HSE06 hybrid DFT run on c-Si, H-Ag pair (H(i)–Ag(Si)), charge -1, spin 1/2, about Cs symmetry, nucleus: Si with 3 Si at 2.32 to 2.36 Å and 1 Ag at 2.46 Å, with the most spin, mean of 2 alike (remark: not fully relaxed) finished: Voronoi spin population of the atom = 0.211 electrons, s-orbital spin population in the atom's PAW sphere = 0.017 electrons, p contribution to the site's PAW-sphere spin magnetisation = 0.081 electrons
r2SCAN on HSE06 geometries run on β-Si3N4, N on the Si site, charge -2, spin 1/2, about C1 symmetry, nucleus: Si with 4 N at 1.72 to 1.77 Å, 2.8 Å from the atom with the most spin finished: Voronoi spin population of the atom = 0.015 electrons
PBEsol on HSE06 geometries run on 4H-SiC (space group P63mc, No. 186), H-P pair (H(i)–P(Si)), 4H polytype, charge +1, spin 1/2, on the hexagonal site of Si, about C3v symmetry, nucleus: Si with 4 C at 1.87 to 1.92 Å, 3.15 Å from the atom with the most spin, mean of 6 alike (remark: this charge is never the stable one) finished: Voronoi spin population of the atom = 0.012 electrons
DD-PBE0 on HSE06 geometries run on monoclinic HfO2 (space group P21/c), F on O's site, charge 0, spin 1/2, on the O site with 3 Hf at a mean 2.08 Å, about C1 symmetry, nucleus: Hf with 7 O at 2.07 to 2.25 Å, 3.2 Å from the atom with the most spin finished: Voronoi spin population of the atom = 0.156 electrons